| compound | symmetry | system | method | remark | result |
|---|---|---|---|---|---|
| V₂Nb₂Ta₃N₇ | P3m1 | Bi_Ta (site 3 of 3), 16.7% Bi substitution | r2SCAN+D3(BJ) | doubtful | M_tot per cell 0.188 μ_B; max. atomic spin moment m_s 0.034 μ_B |
| H₈CdCuO₄Cl₄ | P-1 | S_O (2-fold site), sublattice concentration 1/8 | HLE16 | - | M_tot per cell 2.001 μ_B; max. atomic spin moment m_s 0.467 μ_B |
| rock-salt PbTe | Fm-3m | Pt substituting for Pb, 1 in 16 | PBEsol+U | doubtful | M_tot per cell 0.494 μ_B; max. atomic spin moment m_s 0.113 μ_B |
| ReSSe | I-4m2 | Br_S, sublattice concentration 1/8 | DFT (r2SCAN) | - | M_tot per cell 1 μ_B; max. atomic spin moment m_s 0.306 μ_B |
| Ag₂Ba₂Se₃ | P-1 | Pb_Ag (site 2 of 2), sublattice concentration 1/8 | SCAN+rVV10 | - | M_tot per cell 1 μ_B; max. atomic spin moment m_s 0.195 μ_B |
| wurtz-stannite CZSiS | - | I_S (site 1 of 3), 6.25% I substitution | DFT (r2SCAN) | - | M_tot per cell 1 μ_B; max. atomic spin moment m_s 0.259 μ_B |
| MnCu₂SiS₄ | I-42m | Al_Si, sublattice concentration 1/5 | vdW-DF2 | - | M_tot per cell 24 μ_B; max. atomic spin moment m_s 4.135 μ_B |
| ordered AlP₀.₁₂₅As₀.₆₂₅Sb₀.₂₅ | Cm | neutral V_Al (site 3 of 8), 32-atom simulation cell | DFT-LDA | doubtful | M_tot per cell 1.047 μ_B |